Computed values

formula & symmetry & theory & remark & formation energy from the elements [eV atom⁻¹] \\
\hline
TiPtSi$_{2}$ & Pmn2$_{1}$, #31 & GGA-PBEsol & - & -0.67 \\
TiNbRu$_{2}$Al$_{4}$ & P$\bar{4}$m2, #115 & PET-OMAD-S (machine-learned potential) & doubtful: it relaxed to a cell whose proportions differ from the given one's by over 8% & -0.44 \\